compound; symmetry; system; method; remark; result; experiment
BaTaAsO6; No. 149; -; r2SCAN; without LO-TO splitting; ω_max(Γ) 767 cm^-1; -
Ba3GeS5; No. 62; -; r2SCAN+rVV10; -; "energy above the convex hull 0.0 meV atom⁻¹; atomisation energy per atom 4.81 eV/atom; mass density 4.34 g/cm^3"; density = 4.329 g/cm³ (orthorhombic, single crystal, calculated from lattice parameters, X-ray)
Sr2Cu(AsO4)2; No. 12; temp. 300 K; r2SCAN; -; "frequency at which the normalised accumulated lattice thermal conductivity for 100 nm crystallites reaches 50% 62 cm^-1; frequency at which the normalised accumulated lattice thermal conductivity for 100 nm crystallites reaches 90% 410 cm^-1"; -
MnFeB2; Amm2; -; PBEsol; -; electron-phonon resistivity at 300 K 22.0 μΩ cm; -
Na2AuSb; No. 63; conduction electrons; r2SCAN with spin–orbit coupling; The undoped crystal's own electrons and holes change the coefficient by 10 μV/K or more up to 10¹⁸ per cm³ at 600 K and up to 10¹⁹ at 900 K, and the second set's often at heavier doping and lower temperature too. Those values hang on the gap, and on giving electrons and holes the same relaxation time. r2SCAN usually makes a gap too narrow. HSE06 gives these bands a gap of 0.53 eV; "thermopower S with 1e+18 carriers/cm³ at 600 K -194 uV/K; thermopower S with 1e+19 carriers/cm³ at 600 K -288 uV/K; thermopower S with 1e+20 carriers/cm³ at 600 K -136 uV/K"; -
CdC2H3PO3·H2O; No. 31; hole-type charge carriers; r2SCAN with spin–orbit coupling; -; "thermopower S with 1e+18 carriers/cm³ at 600 K 724 uV/K; thermopower S with 1e+19 carriers/cm³ at 600 K 526 uV/K; thermopower S with 1e+20 carriers/cm³ at 600 K 330 uV/K; thermopower S with 1e+21 carriers/cm³ at 600 K 153 uV/K"; -
NiO2 (nickel dioxide); No. 186; -; r2SCAN+U+rVV10 and r2SCAN+U; -; "square of the largest thickness-shear coupling factor k 0.5 %; largest effective e_31 of a substrate-clamped film 0.11 C/m2; highest piezoelectric harvester figure of merit 0.15 GPa"; -
Na2CrF4; No. 14; temp. 300 K; r2SCAN+U; -; "cutoff frequency for 50% of the phonon heat transport 66 cm^-1; cutoff frequency for 90% of the phonon heat transport 231 cm^-1"; -
MgZnF4; No. 30; temp. 600 K; r2SCAN; -; "frequency at which the normalised accumulated lattice thermal conductivity for 100 nm crystallites reaches 50% 85 cm^-1; frequency at which the normalised accumulated lattice thermal conductivity for 100 nm crystallites reaches 90% 251 cm^-1"; -
FeVO4·H2O; No. 2; -; r2SCAN+U and HSE06; -; "high-frequency dielectric constant 4.06; ionic dielectric constant ε_ion 7.89; index of refraction (n) 2.01; linear birefringence 0.093; electronic zero-frequency reflectivity R(0) 0.113; electronic polarizability volume 11.5 Å³ per formula unit"; -
K2PbO3 (potassium plumbate); No. 36; -; r2SCAN; -; "elastic stiffness C11 78.4 GPa; elastic stiffness C12 32.7 GPa; elastic stiffness C13 15.2 GPa; elastic stiffness C22 55.0 GPa; elastic stiffness C23 30.7 GPa; elastic stiffness C33 125 GPa"; -
Ba2Y3Si2O8F5; Pba2; holes; HSE06 with spin–orbit coupling; The holes are so heavy that they may hop rather than move in bands, which the calculation assumes; "maximum PF/τ at room temperature 7.5 ×10¹⁰ W/(m K² s); maximum PF/τ at 600 K 7.5 ×10¹⁰ W/(m K² s); maximum PF/τ at 900 K 7.8 ×10¹⁰ W/(m K² s)"; -